DFT results

With DFT (PBEsol), we obtain for a (110)-oriented c-BN surface (8.9 Å film) a ⟨d_NN⟩ of 1.520 angstrom, a vertical distance between the film's topmost and bottommost nuclei of 7.648 angstrom and a separation of the closest pair of atoms of 1.454 angstrom.

Calculations on CoFe in R3̄m, No. 166 with DFT (PBEsol) (remark: doubtful) yield an electronic density of states near the Fermi level (within about 0.2 eV) of 1.117 states/eV per atom and a spin polarization near E_F of -54.81 %.

Calculations on a neutral H interstitial defect in BiSb₃SeTe₅ in Cm, No. 8 (30-atom cell, from the pure elements) with revPBE+D3(BJ) (remark: doubtful: it includes the strain energy of another functional's geometry) yield an energy of formation of 1.10 eV.

Calculations on Ge3N4 in I-43d with DFT-LDA yield a calculated max. energy gap near E_F of 1.519 eV and a calculated energy gap between occupied and unoccupied states of 1.519 eV.

With MACE-MPA-0 (machine-learned potential), we obtain for Al₄Ga₂InO₁₂Sc in P1, No. 1 a polycrystalline shear wave velocity of 4.088 km/s and a Debye temperature Θ_D from the average sound velocity of 610.3 K.

Calculations on the (11-20) surface of ScAlN2 in R3m (9.7 Å film) with vdW-DF-cx yield an EA of 1.93 eV.

With optB86b-vdW, we obtain for neutral N on the P site in Al₄N₃P in P4̄3m, No. 215 (64-atom cell, from the pure elements) (remark: doubtful: it includes the strain energy of another functional's geometry) an energy of formation of -3.64 eV.

With TPSS, we obtain for a neutral O vacancy defect (site 2 of 3) in Nb₂O₃PdS₃ in Cm, No. 8 (27-atom cell) an electronic density of states near the Fermi level (within about 0.4 eV) of 0.154 states/eV per atom.

Calculations on a two-dimensional crystal of ordered W₀.₅Mo₀.₅S₂ in Cm, No. 8 (2 layers) with PBE+D3(BJ) (remark: doubtful) yield an ionisation energy of 5.35 eV.

Calculations on GeO₈SiSn₂ in P1, No. 1 with DFT (PBE) yield an E_form of -1.74 eV atom⁻¹.

With DFT (PBEsol), we obtain for N substituting for O (next to 1 W) in WMoO6 in P4cc (1 in 24) a net spin magnetisation per cell of 1 Bohr magnetons and a highest spin magnetic moment among all atomic sites of 0.424 Bohr magnetons.

With PBE+D3(BJ), we obtain for a neutral S vacancy in MoSTe in P-3m1 (under -0.8% of biaxial strain in the (0001) plane (on the ordered crystal's own axes), 24-atom cell) an avg. 1NN radial relaxation around the defect (+ outward, − inward) of -0.022 angstrom and a max. displacement of host atoms of 0.048 angstrom.

Calculations on neutral Co on the Si site (next to 3 Co and 1 Ni) in CoNiSi₃V in R3m, No. 160 (24-atom cell, from the pure elements) with DFT (PBEsol) yield an energy of formation of 2.11 eV.

Calculations on Li substituting for Cu in Au3Cu in Pm-3m (1 in 8) with DFT (r2SCAN) yield an electronic density of states near the Fermi level (within about 0.4 eV) of 0.280 states/eV per atom.

With rev-vdW-DF2, we obtain for a two-dimensional crystal of graphite (C) in P6₃/mmc, No. 194 (3 layers) an energy of cleavage of 0.39 J m⁻².

With optB86b-vdW, we obtain for Bi₂K in Fd3̄m, No. 227 (remark: doubtful: the k-mesh, or the interpolation on it, may be too coarse) an electronic density of states near the Fermi level (within about 0.4 eV) of 0.279 states/eV per atom.